BOCH(CH2N(CH3)2)(CH3) on Ni(111) | rev-vdW-DF2 | shortest bond from adsorbate B to surface Ni 1.96 Å | shortest bond from adsorbate N to surface Ni 2.19 Å | B-O bond length within the adsorbate 1.35 Å | O-C bond length within the adsorbate 1.46 Å | longest C-C bond length within the adsorbate 1.54 Å | longest C-N bond length within the adsorbate 1.49 Å
atomic B adsorbed on Ni-terminated δ-Ni2Si(100) (axes b < a < c) | rev-vdW-DF2 | shortest bond from adsorbate B to surface Ni 1.92 Å | shortest bond from adsorbate B to surface Si 2.10 Å
atomic B adsorbed on Si-terminated NiSi2(111) | rev-vdW-DF2 | shortest bond from adsorbate B to surface Ni 2.06 Å | shortest bond from adsorbate B to surface Si 2.07 Å